Computed values

Within DFT-PBEsol, a (110) film of VPtSi (about 8 Å thick (on the ordered crystal's own axes), with Zr for the outermost Si) is found to have a density of states N(E) averaged over approximately EF ± 0.2 eV of 0.673 states/eV per atom, a spin polarization around the Fermi energy of 41.75 % and a largest local spin magnetic moment μ_spin of 1.491 Bohr magnetons.